Calculated properties

Task: estimate the r2SCAN result for F on O's site in amorphous In-Ga-Zn oxide (In:Ga:Zn = 2:3:1) (remark: a learned potential made the glass; not checked against measurements; some of the neutral vacancies are shallow in r2SCAN, and may ionise in a larger cell).
Answer: standard deviation over sites of the Fermi level, counted upwards from the conduction band minimum, at which the ion takes two electrons and parts into a neutral O vacancy and a distant ion (charge +1) 0.28 eV

Task: estimate the r²SCAN+rVV10 result for an I atom (in H2ISi; bonded to Si) of reacted SiH2I2 (split into H2ISi (on As) and I (on In)) on pristine In0.5Ga0.5As (110) facet (coverage 0.69 per nm²) (remark: the alloy is an ordered stand-in; other products may be lower).
Answer: d_I-Si 2.50 Å and height z (z = 0 at the top heavy atom of the adsorbate-free surface) 1.8 Å

Q: What does r²SCAN ΔSCF give for an added Si atom (bonded to 1 C at 1.99 Å, 2 Al at 2.72 to 2.73 Å and 1 Hf at 3.22 Å; in the electrode's outer plane) at Si on Ti's site (in the electrode's outer plane) in a stack of monoclinic HfO2(001) film with Ti3AlC(001) top and bottom electrodes (remark: atoms' shifts narrowly missed their lab check; one small model of the interface; atoms move off their sites; the stack's own moments are left out; the oxide's binding energies are probably too high)?
A: The Si 2p core-electron binding energy (CEBE) from the Fermi level, with one-line calibration to experiment is 99.88 eV.

Q: What does binary-encounter-Bethe (BEB) theory on G0W0 levels//ωB97X-D3(BJ) give for gaseous LiMe (name: methyllithium) (remark: not checked against measurements)?
A: The total electron ionization cross section at 8 eV is 0.154 Å², the total electron ionization cross section at 10 eV is 0.767 Å², the total electron ionization cross section at 12 eV is 1.36 Å², the total electron ionization cross section at 15 eV is 2.59 Å², the total electron ionization cross section at 20 eV is 4.10 Å² and the total electron ionization cross section at 30 eV is 5.82 Å².

Q: What does r2SCAN give for W on Ni sites at the coincidence-matched interface of N-terminated wurtzite AlN(000-1) with NiAl(110) (one solute atom per 0.93 nm², matched at 8:11 surface cells, rotated by 12.4°, AlN strained by 3.7% and -2.7%) (remark: not checked against measurements; an idealized interface, with no sites tried inside the AlN; the conductor would break within itself first)?
A: The fracture-surface segregation energy of a substitutional solute relative to bulk NiAl, solute on the NiAl side (negative if bound) is -1.60 eV.

Q: What does rev-vdW-DF2 give for the dissociation of Al(CH3)2Cl* into Al(CH3)Cl* and CH3* on the Al-terminated Al3Ta(110) slab precovered by CH3O at 8.6 per nm² (1.4 nm² cell) (remark: this method missed its lab check on clean surfaces' barriers; the layer has a lower arrangement that the search missed; the surface itself rearranges; the layer rearranges into a higher form than its reference, and a lower one may exist; the clean surface was searched harder than the layer; it binds differently on the clean surface; the clean surface's value is doubtful)?
A: The TS energy shift, covered minus clean surface, gas-referenced is 2.32 eV.

Task: estimate the HSE06 result for substitutional Ge complexed with substitutional B in cubic diamond (carbon) (charge 0, spin 1/2, about C3v symmetry, nucleus: C with 3 C at 1.51 to 1.52 Å and 1 Ge at 1.78 Å, 2.97 Å from the atom with the most spin, mean of 3 alike).
Answer: carbon-13 contact hyperfine coupling 4.59 MHz, b(¹³C) (where A∥ = a + 2b) 3.98 MHz, N↑ − N↓ in the atom's Voronoi cell 0.028 electrons, PAW-sphere s spin population of the atom 0.001 electrons and net p-electron spin within the atom's projector augmented-wave sphere 0.017 electrons

Q: What does RPBE give for O on Se's site next to P on Se's site in 2H-WSe2 in P63/mmc (2H polytype, at the measured lattice, charge -1, C3v symmetry, local vibrational mode: the highest of 5)?
A: The harmonic wavenumber is 528 cm-1.

Q: What does harmonic transition-state theory on RPBE//rev-vdW-DF2 give for RuO4* → RuO3* + O* on Ru/Si-terminated RuSi(110) (CsCl-type) with 14.4 Si per nm² already adsorbed (0.97 nm² cell) (remark: the surface itself rearranges; the barrier may be far too high, as the top wasn't joined to the reactant; no saddle, as the path falls straight to the products; may be too fast, as any rise to the separated fragments isn't counted; further bonds break past the saddle)?
A: The base-10 logarithm of the reactive sticking coefficient at 300 °C is 0.0.

Task: estimate the HSE06 result for N on the O site complexed with N on the O site in hafnium oxide in Pca21, no. 29 (charge -1, spin 1/2, on the O site with 3 Hf at a mean 2.10 Å and the O site with 4 Hf at a mean 2.18 Å, about C1 symmetry, nucleus: N with 3 Hf at 2.10 to 2.17 Å, part of the defect and with the most spin) (remark: this charge is never the stable one; the electron may be partly the host's own).
Answer: smallest-magnitude principal value of the ¹⁴N hyperfine tensor -16.5 MHz, intermediate-magnitude principal value of the ¹⁴N hyperfine tensor -17.0 MHz, ¹⁴N HFC tensor principal value of greatest magnitude 91.9 MHz and core-polarization contribution to the ¹⁴N isotropic hyperfine coupling constant -36.7 MHz

Q: What does r2SCAN give for a Zn atom (bonded to 4 O; 1.67 Å from the defect) at an O vacancy (charge 0; the missing O was bonded to 1 In and 3 Zn; nearest metals Zn at 1.7 Å, Zn at 1.9 Å, Zn at 2.0 Å, In at 2.6 Å and Zn at 3.1 Å) in a-InZnO (In:Zn = 1:5) (remark: not checked against measurements; a learned potential made the glass; it may ionize in a larger cell; with the core hole its sign may differ)?
A: The initial-state chemical shift of the Zn 1s binding energy from its mean in the defect-free film is 0.36 eV and the Zn 1s BE shift (initial state only, same atom, defective minus pristine) is 0.29 eV.

Task: estimate the HSE06 result for a N monovacancy complexed with Be on the B site in boron nitride in F-43m, no. 216 (charge +1, spin 1/2, about C3v symmetry, nucleus: B with 4 N at 1.55 to 1.57 Å, 2.57 Å from the atom with the most spin, mean of 3 alike, the higher in isotropic coupling's size of 2 such).
Answer: N↑ − N↓ in the atom's Voronoi cell 0.004 electrons, PAW-sphere s spin population of the atom 0.001 electrons and net p-electron spin within the atom's projector augmented-wave sphere 0.002 electrons

Q: What does r²SCAN+rVV10 give for the Al(111)/wz-AlN(0001)/Al(111) heterostructure under short-circuit conditions (8 cation planes thick, fcc Al strained to fit the film, abrupt single-domain model, polarized from bottom to top, with one N vacancy in the outermost layer at the bottom interface, one per 58 Å², neutral cell, planes counted from the interface that the polarization points away from) (remark: not checked against measurements; an electrode reconstructed)?
A: The out-of-plane polar cation–anion displacement δz in cation plane 1 is 0.58 Å, the out-of-plane polar cation–anion displacement δz in cation plane 2 is 0.59 Å, the out-of-plane polar cation–anion displacement δz in cation plane 3 is 0.59 Å, the out-of-plane polar cation–anion displacement δz in cation plane 4 is 0.59 Å, the out-of-plane polar cation–anion displacement δz in cation plane 5 is 0.59 Å and the out-of-plane polar cation–anion displacement δz in cation plane 6 is 0.59 Å.

Task: estimate the HSE06 on r²SCAN geometries result for vacancy-assisted Ag migration in zirconium carbide in Fm-3m, no. 225 (on C's site, paired with a vacancy of C) (remark: not checked against measurements; a hybrid on so coarse a k-mesh is unreliable in a metal; activation energies built on it missed their lab check).
Answer: barrier to long-range 3D migration 3.32 eV

Task: estimate the r²SCAN+rVV10//rev-vdW-DF2 result for SiH2Cl2 on Si-terminated CoSi2(111) pre-covered with 3.4 EtCp nm⁻² (1.49 nm² cell) (remark: the same calculation in rev-vdW-DF2 missed its lab check on clean surfaces; the layer has a lower arrangement that the search missed).
Answer: binding energy to the surface (negative if bound) -0.41 eV

Task: estimate the r²SCAN+rVV10 result for a single Co adatom on Ta(110) with both in-plane lattice constants reduced by 3% (remark: functionals disagree on its spin).
Answer: shortest adatom–Ta bond length at the global-minimum site 2.46 Å, perpendicular height over the clean surface's highest atom, in the most favorable site 1.75 Å, net Bader charge at the lowest-energy adsorption site -0.52 e and absolute Hirshfeld spin moment of the adatom at its most stable site 1.71 μ_B